DFT results

the gas-phase reaction Si(CH3)2(N(CH3)2)2 + SiF(OH)(OSiH3)2 → Si(CH3)2(N(CH3)2)(OSiF(OSiH3)2) + HN(CH3)2 (second reactant: a molecular model of a silanol beside a fluoride; surface modeled: silica) was studied in ωB97X-D3(BJ), where its ΔS_r(T = 298 K, P = 1 bar) equals -45.0 J/(mol K) and its ΔZPE of reaction equals 7.6 kJ mol⁻¹. the gas-phase protolysis Rh(CH2CHCH2)3 + (CH3)3CNH2 → Rh((CH3)3CNH)(CH2CHCH2)2 + CH3CHCH2 was studied in ωB97X-D3(BJ), where its ΔS_r(T = 298 K, P = 1 bar) equals 14.0 J/(mol K) and its ΔZPE of reaction equals -6.0 kJ mol⁻¹. the reaction TiI4(g) + SiH3N(CH3)2(g) → Ti(N(CH3)2)I3(g) + SiH3I(g) (ligand exchange) was studied in ωB97X-D3(BJ), where its ΔS_r(T = 298 K, P = 1 bar) equals 10.7 J/(mol K) and its ΔZPE of reaction equals -1.5 kJ mol⁻¹. the silyl-transfer reaction AlF3 + SiH4 → Al(SiH3)F2 + HF in the gas phase was studied in ωB97X-D3(BJ), where its ΔS_r(T = 298 K, P = 1 bar) equals 24.7 J/(mol K) and its ΔZPE of reaction equals 0.2 kJ mol⁻¹. Within ωB97X-D3(BJ), the gas-phase ligand exchange Ir(acac)(cod) + Si2H6 → IrH(cod) + CH3C(O)CHC(CH3)OSiH2SiH3 (acac: acetylacetonate, cod: 1,5-cyclooctadiene) is found to have a ΔS_r(T = 298 K, P = 1 bar) of 42.5 J/(mol K) and a ΔZPE of reaction of 0.3 kJ mol⁻¹. the gas-phase ligand exchange GaF3 + AlI3 → GaF2I + AlFI2 was studied in ωB97X-D3(BJ), where its ΔS_r(T = 298 K, P = 1 bar) equals 21.8 J/(mol K) and its ΔZPE of reaction equals 0.5 kJ mol⁻¹. Hf(CH3O)4 + AlH3 → HfH(CH3O)3 + AlH2(CH3O) (gas-phase ligand exchange) was studied in ωB97X-D3(BJ), where its ΔS_r(T = 298 K, P = 1 bar) equals 25.9 J/(mol K) and its ΔZPE of reaction equals 5.8 kJ mol⁻¹. Within ωB97X-D3(BJ), the gas-phase addition reaction of VOCl3 with SiH4 giving V(SiH3)(OH)Cl3 (remark: a species has a lower, rearranged form) is found to have a ΔS_r(T = 298 K, P = 1 bar) of -111.2 J/(mol K) and a ΔZPE of reaction of 8.9 kJ mol⁻¹. the gas-phase oxidative addition Rh(acac)(CO) + SiH2Cl2 → RhH(SiHCl2)(acac)(CO) (acac: acetylacetonate) was studied in ωB97X-D3(BJ), where its ΔS_r(T = 298 K, P = 1 bar) equals -175.4 J/(mol K) and its ΔZPE of reaction equals 4.7 kJ mol⁻¹. the gas-phase silylation SiHCl3 + SiHCl3 → Si2Cl6 + H2 was studied in ωB97X-D3(BJ), where its ΔS_r(T = 298 K, P = 1 bar) equals -52.5 J/(mol K) and its ΔZPE of reaction equals -16.3 kJ mol⁻¹. the gas-phase reaction Ru(cyclo[CHCHCHCHN])(EtCp) + SiH(NH2)3 → RuH(cyclo[CHCHCHCHN]) + Si(NH2)3(cyclo[C(CH2CH3)CHCHCHCH]) (second reactant: a molecular model of a hydride on nitride; surface modeled: silicon nitride) was studied in ωB97X-D3(BJ), where its ΔS_r(T = 298 K, P = 1 bar) equals 25.5 J/(mol K) and its ΔZPE of reaction equals -9.3 kJ mol⁻¹. the formation of RhCl2 and SiCl4 from RhCl3 and SiCl3 via gas-phase abstraction was studied in ωB97X-D3(BJ) (remark: a ground state's spin is unsure), where its ΔS_r(T = 298 K, P = 1 bar) equals -31.1 J/(mol K) and its ΔZPE of reaction equals 2.1 kJ mol⁻¹.